Simulation summary

formula	system	theory	remark	r(Si-Si), bond formed, in the product geometry [Å]	H-Si bond length of the newly formed bond in the product [Å]
clean Si(001)-(2×1)	reaction SiH2Cl2(g) → SiHCl2* + H* (dissociative adsorption) at facing atoms of two dimer rows (bare Si and bare Si), 2.36 nm² cell	r²SCAN+rVV10	a state with two lone dangling bonds may have a lower, spin-polarized form	2.32	1.49